1. Ti6Si2BC (space group C2/m, monoclinic): DFT-r2SCAN formation energy -0.76 eV per atom
2. Nb2InO6 (space group C2/m, monoclinic): SevenNet-0 (machine-learned potential) formation energy -2.26 eV per atom
3. ZrSn3SSe7 (space group P3m1, trigonal): r2SCAN+D3(BJ) formation energy -0.74 eV per atom
4. RhTeBr (space group C2/m, monoclinic): RPA@r2SCAN formation energy -0.56 eV per atom
5. RuCu3Al6 (space group P3m1, trigonal): PET-OMat-S (machine-learned potential) formation energy -0.32 eV per atom
6. delafossite AgInO2: DFT-r2SCAN formation energy -1.27 eV per atom
7. Na2SrO2 (space group P-3m1, trigonal): mBEEF (remark: doubtful: the cell isn't fully relaxed) formation energy -2.03 eV per atom
8. AlTa2Nb4 (space group C2/m, monoclinic): DFT-PBEsol formation energy -0.05 eV per atom
9. YMnPdGe2 (space group I-4m2): GAM formation energy -0.44 eV per atom
10. Lu8Fe2InGa5 (space group I4/mmm, tetragonal): PET-OMat-S (machine-learned potential) formation energy -0.40 eV per atom
11. Al6NPAs4 (space group Pm, monoclinic): MACE-MPA-0 (machine-learned potential) formation energy -0.53 eV per atom
12. Mn2CuAl5 (space group Amm2, orthorhombic): SevenNet-l3i5 (machine-learned potential) formation energy -0.21 eV per atom